Cs2 I3 Rb1 (P3̄m1) was studied in MACE-MPA-0 (machine-learned potential), where its elastic modulus C44 equals 6.67 GPa, its Hill-averaged Poisson ratio equals 0.299, its longitudinal wave velocity of the polycrystalline aggregate equals 2.185 km s⁻¹, its shear sound speed (polycrystalline) equals 1.170 km s⁻¹ and its θD from elastic constants equals 101.6 K.

cotunnite HfO2 (Pnma) (+2.4% biaxial strain in the (001) plane) was studied in PET-MAD-S 1.6 (machine-learned potential), where its energy relative to the unstrained structure equals 15.02 meV/atom and its ⟨σ∥⟩ (tension positive) equals 9.696 GPa.

Within PET-MAD-S 1.6+D3(BJ) (machine-learned potential), Hg1 S3 Te1 Zn3 (R3m) (+1.6% [11̄00] uniaxial strain) (remark: without LO-TO splitting) is found to have a highest optical phonon frequency at Γ of 327 cm-1.

Within HSE06 hybrid DFT, Co3PtSi8 (Pm-3m) is found to have a heat of formation of -0.4 eV per atom.

Within MACE-MPA-0 (machine-learned potential), Ag2 Al2 S3 Te1 (C2) is found to have an arithmetic mean of the Voigt and Reuss shear moduli of 16.10 GPa, an E_Hill of 43.45 GPa, a Hill-averaged Poisson ratio of 0.349, a longitudinal wave velocity of the polycrystalline aggregate of 4.035 km s⁻¹, a shear sound speed (polycrystalline) of 1.942 km s⁻¹ and a θD from elastic constants of 225.4 K.

Within HISS, Be2 Cd1 S1 Te2 (C222) is found to have a computed smallest valence-to-conduction band gap at the same k-point of 1.587 eV and a hole eff. mass (directional harmonic avg.) of 0.305 m_0.

In1 Nb8 (Fmmm) was studied in DFT (PBEsol), where its lowest q = 0 optical phonon frequency ν_opt (minus sign if imaginary) equals 82.71 cm-1.

Hg3 La2 Mg4 Zn1 (Amm2) was studied in DFT (PBEsol), where its atomic volume equals 24 Å³/atom.

Within DFT (PBEsol), Cu1 Ru1 Y1 (Imma) (-2% equibiaxial strain in (001)) is found to have an atomic volume of 16 Å³/atom.

Within RS-DDH, H6 K1 Rh1 Sr1 (F4̄3m) (+2% equibiaxial strain in (110)) is found to have a computed energy gap of 5.4 eV.

Within r2SCAN+rVV10, ScRhPt2 (P4/mmm) is found to have an atomic volume of 15 Å³/atom.

Al1 Mg1 Sc1 Y1 (F4̄3m) was studied in SevenNet-0 (machine-learned potential), where its arithmetic mean of the Voigt and Reuss shear moduli equals 22.33 GPa, its E_Hill equals 59.78 GPa, its elastic modulus C11 equals 77.96 GPa, its elastic modulus C12 equals 53.67 GPa, its elastic modulus C44 equals 33.55 GPa and its Hill-averaged Poisson ratio equals 0.339.

MgS (P42/mnm) was studied in DD-r2SCANH, where its computed smallest valence-to-conduction band gap at the same k-point equals 5.581 eV.

Within r2SCAN meta-GGA, C2 Cu1 Li1 (P4/mmm) is found to have a DOS within ~0.2 eV of EF of 0.032 states/eV per atom.

Br4 In1 K3 (I4/mmm) (+2.4% equibiaxial strain in (001)) was studied in evGW@r2SCAN, where its computed energy gap equals 5.0 eV.

Within WC, Ge2 Nb2 Ta1 Zr1 (P4mm) is found to have a DOS within ~0.2 eV of EF of 0.419 states/eV per atom.